formula	case	theory	remark	result
reduced-density amorphous InGaZnO4 (ρ = 4.75 g cm⁻³)	O atom (neighbours Ga at 1.81 Å (which has 4 O), Zn at 1.92 Å (4 O), In at 2.12 Å (5 O); 3.58 Å from the defect) at an O vacancy holding one H (charge -1; as H on metal; the missing O was bonded to 2 In and 1 Ga; nearest metals Ga at 1.8 Å, In at 2.2 Å, Zn at 2.7 Å, Ga at 3.0 Å and In at 3.2 Å)	DFT-r2SCAN	such values missed their lab check; a learned potential made the glass; it may ionize in a larger cell; metals trap two of the electrons, and in HSE06 such forms are almost never as stable as charge +1	¹⁷O quadrupole coupling C_Q (eQV_zz/h) 4.47 MHz; EFG tensor asymmetry 0.46
amorphous gallium zinc oxide with an atomic Ga:Zn ratio of 5:1	O atom (bonded to 3 Ga and 1 Zn; 3.23 Å from the defect) at interstitial H (charge -1; as H on metal; nearest metals Zn at 1.7 Å, Ga at 1.7 Å, Zn at 3.1 Å, Ga at 3.2 Å and Zn at 3.2 Å)	HSE06 on r2SCAN geometries	such values missed their lab check; a learned potential made the glass; usually not the lowest form at this charge; includes a lasting rearrangement of the glass	¹⁷O quadrupole coupling C_Q (eQV_zz/h) -2.22 MHz
amorphous In-Ga-Zn-O (In:Ga:Zn = 2:1:1)	O atom (bonded to 4 In; 2.41 Å from the defect) at an O vacancy (charge +2; the missing O was bonded to 3 In and 1 Zn; nearest metals In at 2.2 Å, In at 2.2 Å, In at 2.4 Å, Zn at 2.9 Å and In at 3.6 Å)	LAK on r2SCAN geometries	such values missed their lab check; a learned potential made the glass; includes a lasting rearrangement of the glass	¹⁷O quadrupole coupling C_Q (eQV_zz/h) 3.83 MHz
amorphous In-Ga-Zn-O (In:Ga:Zn = 1:1:4)	O atom (bonded to 2 In, 1 Ga and 1 Zn; 3.06 Å from the defect) at interstitial H (charge -1; as H on metal; nearest metals Zn at 1.6 Å, Zn at 1.8 Å, In at 2.9 Å, Zn at 3.0 Å and In at 3.3 Å)	DFT-r2SCAN	such values missed their lab check; a learned potential made the glass; usually not the lowest form at this charge	¹⁷O quadrupole coupling C_Q (eQV_zz/h) -2.70 MHz; EFG tensor asymmetry 0.66
amorphous In-Ga-Zn-O (In:Ga:Zn = 1:1:2)	O atom (bonded to 2 In, 1 Ga and 1 Zn at 1.99 to 2.20 Å), melt-quench model no. 6, without defects	LAK on r2SCAN geometries	such values missed their lab check; a learned potential made the glass	¹⁷O quadrupole coupling C_Q (eQV_zz/h) -2.61 MHz
amorphous In-Ga-Zn-O (In:Ga:Zn = 5:1:3)	O atom (bonded to 3 In and 1 Zn; 2.98 Å from the defect) at an O vacancy holding one H (charge +1; as H on metal; the missing O was bonded to 2 In, 1 Ga and 1 Zn; nearest metals In at 2.0 Å, In at 2.2 Å, Zn at 2.5 Å, Ga at 2.8 Å and Zn at 3.6 Å)	LAK on r2SCAN geometries	such values missed their lab check; a learned potential made the glass; the structure isn't a minimum in HSE06; the sign means little, as η is near 1	¹⁷O quadrupole coupling C_Q (eQV_zz/h) 1.27 MHz
amorphous indium zinc oxide with an atomic In:Zn ratio of 1:1	O atom (bonded to 1 In and 3 Zn; 2.86 Å from the defect) at interstitial H (charge +1; as a hydroxyl; nearest metals Zn at 2.5 Å, Zn at 2.5 Å, In at 2.8 Å, In at 2.9 Å and In at 3.1 Å)	HSE06 on r2SCAN geometries	such values missed their lab check; a learned potential made the glass	¹⁷O quadrupole coupling C_Q (eQV_zz/h) -2.51 MHz
Ga2O3 (amorphous)	O atom (bonded to 3 Ga at 1.84 to 2.06 Å), melt-quench model no. 2, without defects	LAK on r2SCAN geometries	such values missed their lab check; a learned potential made the glass	¹⁷O quadrupole coupling C_Q (eQV_zz/h) 5.88 MHz
amorphous gallium zinc oxide with an atomic Ga:Zn ratio of 2:1	O atom (bonded to 2 Ga and 1 Zn; 3.38 Å from the defect) at an O vacancy (charge 0; the missing O was bonded to 3 Ga; nearest metals Ga at 1.6 Å, Ga at 1.7 Å, Ga at 2.4 Å, Ga at 2.8 Å and Zn at 3.1 Å)	LAK on r2SCAN geometries	such values missed their lab check; a learned potential made the glass; includes a lasting rearrangement of the glass	¹⁷O quadrupole coupling C_Q (eQV_zz/h) 4.67 MHz
amorphous In-Ga oxide (In:Ga = 1:1)	O atom (bonded to 1 In and 2 Ga; 3.72 Å from the defect) at an O vacancy holding two H (charge 0; as two H on metals; the missing O was bonded to 2 In and 1 Ga; nearest metals Ga at 1.9 Å, In at 2.1 Å, In at 2.2 Å, Ga at 3.6 Å and In at 3.7 Å)	LAK on r2SCAN geometries	such values missed their lab check; a learned potential made the glass	¹⁷O quadrupole coupling C_Q (eQV_zz/h) 6.64 MHz
amorphous In-Ga-Zn-O (In:Ga:Zn = 4:1:1)	O atom (bonded to 2 In, 1 Ga and 1 Zn; 3.45 Å from the defect) at an O vacancy (charge 0; the missing O was bonded to 3 In and 1 Zn; nearest metals In at 1.9 Å, In at 2.0 Å, In at 2.4 Å, Zn at 2.7 Å and Ga at 3.6 Å)	DFT-r2SCAN	such values missed their lab check; a learned potential made the glass; it may ionize in a larger cell	¹⁷O quadrupole coupling C_Q (eQV_zz/h) 1.24 MHz; EFG tensor asymmetry 0.03
amorphous In-Ga-Zn-O (In:Ga:Zn = 5:1:6)	O atom (bonded to 2 In and 1 Zn; 2.39 Å from the defect) at interstitial H (charge +1; as a hydroxyl; nearest metals Zn at 2.5 Å, Zn at 2.6 Å, In at 2.7 Å, In at 3.0 Å and Zn at 3.3 Å)	LAK on r2SCAN geometries	such values missed their lab check; a learned potential made the glass	¹⁷O quadrupole coupling C_Q (eQV_zz/h) 3.92 MHz
amorphous indium zinc oxide with an atomic In:Zn ratio of 1:2	O atom (bonded to 1 In and 3 Zn at 1.93 to 2.22 Å), melt-quench model no. 1, without defects	DFT-r2SCAN	such values missed their lab check; a learned potential made the glass	¹⁷O quadrupole coupling C_Q (eQV_zz/h) 2.00 MHz; EFG tensor asymmetry 0.60
amorphous In-Ga-Zn-O (In:Ga:Zn = 10:1:1)	O atom (bonded to 4 In; 3.99 Å from the defect) at interstitial H (charge -1; as H on metal; nearest metals In at 1.9 Å, In at 2.3 Å, In at 2.9 Å, Ga at 3.1 Å and Ga at 3.4 Å)	DFT-r2SCAN	such values missed their lab check; a learned potential made the glass; usually not the lowest form at this charge	¹⁷O quadrupole coupling C_Q (eQV_zz/h) 1.24 MHz; EFG tensor asymmetry 0.76
amorphous indium zinc oxide with an atomic In:Zn ratio of 1:3	O atom (bonded to 2 In and 2 Zn; 3.52 Å from the defect) at interstitial H (charge +1; as a hydroxyl; nearest metals Zn at 2.4 Å, Zn at 2.5 Å, Zn at 2.6 Å, In at 2.7 Å and Zn at 2.8 Å)	HSE06 on r2SCAN geometries	such values missed their lab check; a learned potential made the glass; includes a lasting rearrangement of the glass	¹⁷O quadrupole coupling C_Q (eQV_zz/h) 2.04 MHz
amorphous In-Ga-Zn-O (In:Ga:Zn = 3:1:2)	O atom (bonded to 2 In and 1 Zn; to 2 In, 1 Ga and 1 Zn without the defect; 2.34 Å from the defect) at an O vacancy holding one H (charge -1; as H on metal; the missing O was bonded to 3 In and 1 Zn; nearest metals Zn at 1.7 Å, In at 2.1 Å, In at 2.4 Å, In at 2.5 Å and In at 3.5 Å)	DFT-r2SCAN	such values missed their lab check; a learned potential made the glass; it may ionize in a larger cell; metals trap two of the electrons, and in HSE06 such forms are almost never as stable as charge +1	¹⁷O quadrupole coupling C_Q (eQV_zz/h) -2.50 MHz; EFG tensor asymmetry 0.89
amorphous indium gallium oxide with an atomic In:Ga ratio of 3:1	O atom (bonded to 2 In and 2 Ga; 3.09 Å from the defect) at an O vacancy holding one H (charge +1; as H on metal; the missing O was bonded to 3 In and 1 Ga; nearest metals Ga at 1.7 Å, In at 2.2 Å, In at 2.5 Å, Ga at 3.3 Å and In at 3.4 Å)	HSE06 on r2SCAN geometries	such values missed their lab check; a learned potential made the glass; the sign means little, as η is near 1	¹⁷O quadrupole coupling C_Q (eQV_zz/h) -2.86 MHz
amorphous In-Ga-Zn-O (In:Ga:Zn = 4:2:3)	O atom (bonded to 1 In and 2 Ga; 3.34 Å from the defect) at an O vacancy (charge +2; the missing O was bonded to 2 In, 1 Ga and 1 Zn; nearest metals Zn at 2.0 Å, In at 2.2 Å, Ga at 2.3 Å, In at 2.6 Å and Zn at 3.1 Å)	DFT-r2SCAN	such values missed their lab check; a learned potential made the glass	¹⁷O quadrupole coupling C_Q (eQV_zz/h) 6.41 MHz; EFG tensor asymmetry 0.28
amorphous In-Ga-Zn oxide (In:Ga:Zn = 1:2:1)	O atom (bonded to 1 In and 2 Ga; 1.59 Å from the defect) at interstitial H (charge -1; as a hydroxyl; nearest metals Ga at 2.5 Å, Ga at 2.6 Å, Ga at 2.6 Å, In at 2.7 Å and Ga at 3.4 Å)	LAK on r2SCAN geometries	such values missed their lab check; a learned potential made the glass; metals trap two of the electrons, and in HSE06 such forms are almost never as stable as charge +1; includes a lasting rearrangement of the glass	¹⁷O quadrupole coupling C_Q (eQV_zz/h) 3.24 MHz
amorphous In-Ga-Zn-O (In:Ga:Zn = 1:3:2)	O atom (bonded to 1 In, 1 Ga and 1 Zn; 2.89 Å from the defect) at interstitial H (charge +1; as a hydroxyl; nearest metals Zn at 2.5 Å, In at 2.5 Å, Ga at 2.5 Å, Zn at 2.6 Å and In at 2.7 Å)	DFT-r2SCAN	such values missed their lab check; a learned potential made the glass	¹⁷O quadrupole coupling C_Q (eQV_zz/h) 5.51 MHz; EFG tensor asymmetry 0.41
amorphous In-Ga-Zn-O (In:Ga:Zn = 2:1:3)	O atom (bonded to 2 In and 2 Zn; 1.81 Å from the defect) at interstitial H (charge +1; as a hydroxyl; nearest metals Zn at 2.3 Å, In at 2.3 Å, Zn at 2.4 Å, Ga at 2.7 Å and Zn at 3.0 Å)	DFT-r2SCAN	such values missed their lab check; a learned potential made the glass	¹⁷O quadrupole coupling C_Q (eQV_zz/h) -2.51 MHz; EFG tensor asymmetry 0.88
amorphous In-Ga-Zn oxide (In:Ga:Zn = 3:2:1)	O atom (bonded to 3 Ga; 3.87 Å from the defect) at interstitial H (charge -1; as a hydroxyl; nearest metals Ga at 2.3 Å, Zn at 2.5 Å, Ga at 2.6 Å, In at 2.8 Å and In at 2.8 Å)	LAK on r2SCAN geometries	such values missed their lab check; a learned potential made the glass; metals trap two of the electrons, and in HSE06 such forms are almost never as stable as charge +1; includes a lasting rearrangement of the glass	¹⁷O quadrupole coupling C_Q (eQV_zz/h) 4.40 MHz
amorphous In-Ga-Zn-O (In:Ga:Zn = 2:1:2)	O atom (bonded to 3 In and 1 Zn at 2.07 to 2.18 Å), melt-quench model no. 4, without defects	r2SCAN with semicore states	such values missed their lab check; a learned potential made the glass	¹⁷O quadrupole coupling C_Q (eQV_zz/h) 1.64 MHz
amorphous In-Ga-Zn-O (In:Ga:Zn = 2:3:1)	O atom (bonded to 4 In; 2.33 Å from the defect) at an O vacancy holding two H (charge 0; as two H on metals; the missing O was bonded to 2 In, 1 Ga and 1 Zn; nearest metals In at 1.8 Å, Ga at 2.1 Å, Zn at 2.4 Å, In at 2.4 Å and In at 3.4 Å)	LAK on r2SCAN geometries	such values missed their lab check; a learned potential made the glass	¹⁷O quadrupole coupling C_Q (eQV_zz/h) 3.69 MHz
amorphous In-Ga-Zn-O (In:Ga:Zn = 3:1:1)	O atom (bonded to 2 In, 1 Ga and 1 Zn at 1.86 to 2.30 Å), melt-quench model no. 3, without defects	LAK on r2SCAN geometries	such values missed their lab check; a learned potential made the glass	¹⁷O quadrupole coupling C_Q (eQV_zz/h) -2.34 MHz
amorphous gallium zinc oxide with an atomic Ga:Zn ratio of 1:1	O atom (neighbours Ga at 1.84 Å (which has 4 O), Ga at 1.86 Å (4 O), Ga at 1.94 Å (3 O); 3.18 Å from the defect) at an O vacancy (charge 0; the missing O was bonded to 2 Ga and 1 Zn; nearest metals Zn at 1.6 Å, Ga at 1.6 Å, Ga at 2.7 Å, Zn at 3.7 Å and Ga at 3.7 Å)	HSE06 on r2SCAN geometries	such values missed their lab check; a learned potential made the glass	¹⁷O quadrupole coupling C_Q (eQV_zz/h) 5.31 MHz; EFG tensor asymmetry 0.34
amorphous In2O3	O atom (bonded to 4 In; 2.67 Å from the defect) at an O vacancy holding two H (charge 0; as two H on metals; the missing O was bonded to 4 In; nearest metals In at 1.8 Å, In at 2.4 Å, In at 2.5 Å, In at 3.1 Å and In at 3.7 Å)	LAK on r2SCAN geometries	such values missed their lab check; a learned potential made the glass	¹⁷O quadrupole coupling C_Q (eQV_zz/h) 3.72 MHz
amorphous indium gallium oxide with an atomic In:Ga ratio of 2:1	O atom (bonded to 3 In and 1 Ga; 3.03 Å from the defect) at interstitial H (charge +1; as a hydroxyl; nearest metals Ga at 2.5 Å, Ga at 2.6 Å, Ga at 2.6 Å, In at 2.8 Å and In at 2.9 Å)	LAK on r2SCAN geometries	such values missed their lab check; a learned potential made the glass	¹⁷O quadrupole coupling C_Q (eQV_zz/h) -2.75 MHz
amorphous In-Ga-Zn-O (In:Ga:Zn = 2:2:1)	O atom (bonded to 2 In, 1 Ga and 1 Zn at 1.84 to 2.60 Å), melt-quench model no. 7, without defects	HSE06 on r2SCAN geometries	such values missed their lab check; a learned potential made the glass; the sign means little, as η is near 1	¹⁷O quadrupole coupling C_Q (eQV_zz/h) -4.39 MHz